| Compound | Case | Theory | Remark | Shortest Ru–Al bond [Å] | Ru-Al bond length (max) [Å] | Minimum bond distance r_min(Ru–Ru) [Å] | Longest Ru-Ru bond distance [Å] | Ru(surface)-C(adsorbate) bond distance [Å] |
|---|---|---|---|---|---|---|---|---|
| bare RuAl(110) surface | surface Ru atom (bonded to 6 Al and 4 Ru, and to C of the adsorbate; 0.1 Å above the adsorbate-free surface's top heavy atom; one of 2 alike) beside reacted CF2 (split into CF (on Ru) and F (on Al)), adsorbed at an areal density of 1.00/nm² | r2SCAN+rVV10 | other products may be lower | 2.56 | 2.68 | 2.83 | 3.06 | 1.93 |